monoclinic CaGe2O7Pu (space group C2, no. 5) was studied in r2SCAN+U, where its 6d orbital population per Pu atom (occupied states) equals 1.4, its plutonium 6d band centre (filled states only, valence band top at zero) equals -3.44 eV, its 5f orbital population per Pu atom (occupied states) equals 4.7, its plutonium 5f band centre (filled states only, valence band top at zero) equals -1.30 eV, its 4s orbital population per Ge atom (occupied states) equals 0.5 and its germanium 4s band centre (filled states only, valence band top at zero) equals -7.49 eV.
monoclinic sodium barium plutonium chloride (Na2BaPuCl8) (space group P2/m, no. 10) was studied in r2SCAN+U, where its 5p orbital population per Ba atom (occupied states) equals 6.0, its barium 5p band centre (filled states only, valence band top at zero) equals -11.21 eV, its 6d orbital population per Pu atom (occupied states) equals 2.2, its 5f orbital population per Pu atom (occupied states) equals 4.8, its plutonium 5f band centre (filled states only, valence band top at zero) equals -2.45 eV and its 3p orbital population per Cl atom (occupied states) equals 5.5.
Within r²SCAN, orthorhombic Ag3O6Se (space group Cmc2_1, no. 36) is found to have a 4d orbital population per Ag atom (occupied states) of 9.5, an occupied Ag 4d band centre relative to EF of -3.01 eV, a 4p orbital population per Se atom (occupied states) of 1.4, an occupied Se 4p band centre relative to EF of -6.68 eV, a 2p orbital population per O atom (occupied states) of 4.9 and an occupied O 2p band centre relative to EF of -3.65 eV.
orthorhombic calcium magnesium oxide (Ca2MgO3) (space group Immm, no. 71) was studied in r²SCAN, where its 2p orbital population per O atom (occupied states) equals 5.4 and its oxygen 2p band centre (filled states only, valence band top at zero) equals -1.27 eV.